rev-vdW-DF2 predicts that the band of the antisymmetric C-H stretch of CH3 bonded to C (the higher in wavenumber of 2 such; one mode per cell) at the reacting site after the step O-MoCl4* + BEt3 → O-MoEtCl3* + BEt2Cl (earlier: MoCl5 binds at O-H and loses Cl as HCl) on α-cristobalite SiO2(101) surface with 4.9 single silanol groups per nm² (1.6 nm² per periodic cell) (remark: such values missed their lab check in r2SCAN+rVV10; the product may have lower forms) has a wave number (harmonic) of 3010 cm⁻¹.

rev-vdW-DF2 gives the band of the scissor of BH2 bonded to two Ge (one mode per cell) at the reacting site after the step B2H6(g) → BH3* + BH3(g) (at two bonded surface atoms (bare Ge and bare Ge)) on otherwise H-terminated Si(110) (1.3 nm² per periodic cell) (remark: the product may have lower forms) a wave number (harmonic) of 1037 cm⁻¹.

r2SCAN+rVV10 predicts that a gain peak (mostly the scissor of CH2 bonded to three Ru) in the infrared difference spectrum (after less before, reacting groups only, field normal to the surface, 20 cm-1 line width) of the step Me* → CH2* + H* (earlier: Me is adsorbed alone) on uncovered (0001) face of ruthenium (1.0 nm² per periodic cell) (remark: such values missed their lab check in r2SCAN+rVV10; the product may have lower forms) has a wave number (harmonic) of 1569 cm⁻¹.

r2SCAN+rVV10 gives the band of the antisymmetric deformation of CH3 bonded to N (mixed with the antisymmetric deformation of CH3 bonded to C; 4 modes per cell) at the reacting site after the step N-H* + Mo(NtBu)2(NMe2)2 → N-Mo(NtBu)2(NMe2)* + HNMe2 on β-Si3N4(0001) with 6.0 NH2 and 6.0 NH per nm² (1.5 nm² cell) (remark: such values missed their lab check in r2SCAN+rVV10; the product may have lower forms) an intensity-weighted harmonic frequency ΣI_iω_i/ΣI_i of 1469 cm⁻¹ and a harmonic wavenumber after deuteration (H → D) of 1056 cm⁻¹.

r²SCAN predicts that the Si-C pair (Si(Hf)–C(O)) in ferroelectric orthorhombic hafnia (charge +1, at a 4-fold site of O, C1 symmetry, local vibrational mode: the 2nd highest of 4, mainly a stretch of O-Si) (remark: its lab check passed, but had no case like this) has a wave number within the harmonic approximation of 884 cm⁻¹, a harmonic LVM frequency (defect carbon as ¹³C instead of ¹²C) of 883 cm⁻¹, a harmonic frequency with the defect's ²⁸Si replaced by ³⁰Si of 876 cm⁻¹ and a harmonic wavenumber after ¹⁶O → ¹⁸O isotopic substitution of one oxygen atom 1.66 Å from the defect's silicon of 866 cm⁻¹.

rev-vdW-DF2 predicts that the band of the rock of CH3 bonded to Mo and Si (mixed with the rock of CH3 bonded to Si; the highest in wavenumber of 3 such; one mode per cell) at the reacting site after the step SiHMe3 → SiMe3* + H* on uncovered (110) face of molybdenum (1.1 nm² per periodic cell) (remark: such values missed their lab check in r2SCAN+rVV10; the product may have lower forms) has a wave number (harmonic) of 826 cm⁻¹.